Calculated properties

crystal  space group  system  theory  atomic volume [Å3/atom]
Cu$_{2}$GeSSe$_{2}$  Cmc2$_{1}$, #36  -  MACE-MPA-0 (machine-learned potential)  21.0
K2InH5  P4/mmm  -  DFT-HSE06  18.1
Y$_{2}$GaSi$_{2}$  P4/mbm, #127  -  DFT (LDA)  19.3
K$_{2}$LaYTe$_{4}$  P2/m, #10  -  r²SCAN+D3(BJ)-ATM  36.8
RuNi$_{2}$Cu  P$\bar{6}$m2, #187  -  MACE-MPA-0 (machine-learned potential)  12.0
ZrTa$_{2}$C  Cmmm, #65  +2% equibiaxial strain in (001)  DFT-PBEsol  16.4
Li$_{2}$Tl$_{2}$STe$_{3}$  C2, #5  +0.5% equibiaxial strain in (001)  DFT-HSE06  31.3
YNbN$_{2}$  P6$_{3}$/mmc, #194  -  DFT-r2SCAN  12.2